Calculations on CeCoSb2 (space group #129) (+1.6% biaxial strain in the (110) plane) with PET-OMat-S (machine-learned potential) yield an E_strained − E_unstrained of 5.252 meV atom⁻¹ and an avg. in-plane stress (+ = tension) of 2.201 GPa. With PBEsol+DMFT, we obtain for CrNi6Sb (space group #123) (-0.8% uniaxial strain along [110]) a largest persistent d-electron local moment in the paramagnet of 2.507 μB and a largest instantaneous d-electron local moment of 3.051 μB. With DFT-HSE06, we obtain for CaAsF (space group #63) a computed E_gap of 0.0 eV. Calculations on MgIr2N6 (space group #65) with MACE-MPA-0 (machine-learned potential) yield a formation energy from the elements of 0.9 eV/atom. Calculations on La3RhS2 (space group #139) with DFT-HSE06 (remark: doubtful) yield a N(E) within ~0.2 eV of E_F of 0.601 states/eV per atom. Calculations on tetragonal Cu3AsS4 (at 4.5 GPa) with DFT-PBEsol yield a reflectance at 589 nm of 31.93 %, a n at 589 nm of 3.368, an Im(ñ) at 589 nm of 0.845, a n at 193 nm of 2.370 and an Im(ñ) at 193 nm of 1.523. Experimentally, Cu3AsS4 (enargite, Pmn21) at ambient pressure has a refractive index of 3.14 (greatest principal value). With DFT (LDA), we obtain for 1T''-vanadium(IV) telluride (space group #12) (+5.4% shear strain between [100] and [010]) a N(E) within ~0.2 eV of E_F of 0.603 states/eV per atom. With MACE-MPA-0 (machine-learned potential), we obtain for Cs2LaRuO6 (space group Fm-3m) a lowest optical phonon frequency at Γ (imaginary shown as negative) of 87.32 cm⁻¹. Calculations on Sr2SnIrO6 (space group #12) with BEEF-vdW (remark: doubtful: it includes the strain energy of another functional's geometry) yield a formation energy from the elements of -1.9 eV/atom. Calculations on C12H10Cl2HgN2O4 (space group #2) (-1.5% biaxial strain in the (001) plane) with r2SCAN+D3(BJ) (remark: doubtful: the result may have an error that comes from the set-up or the analysis) yield an effective mass of electrons of 5.47 m_e. Calculations on Fe3Pd2Ni (space group #74) with DFT-PBEsol yield a polycrystalline longitudinal sound velocity of 5.742 km/s, a speed of sound (shear waves, polycrystal) of 3.045 km/s and an elastic-constant Debye temperature T_D of 437.4 K. With DFT-PBEsol, we obtain for Ge3NbO8 (space group #65) a N(E) within ~0.4 eV of E_F of 0.148 states/eV per atom. With optPBE-vdW, we obtain for CsVI6 (space group #216) a N(E) within ~0.2 eV of E_F of 1.315 states/eV per atom, a spin polarization P close to the Fermi level of 61.48 % and a largest local spin magnetic moment μ_spin of 0.986 μB. With DFT-PBEsol, we obtain for TaIrCo4 (space group #216) a bulk modulus B of 253 GPa. Calculations on Pt3Ni4 (space group #71) (spins ferromagnetic) with DFT-r2SCAN yield a lattice constant a of 2.700 Å, a cell parameter along the b axis of 3.569 Å, a cell length c of 18.60 Å, a calculated density of 15.20 g/cc and an average nearest-neighbour interatomic distance of 2.574 Å. With EAM (force field), we obtain for Ta2W3 (space group #139) a volume per atom of 17 Å³ per atom.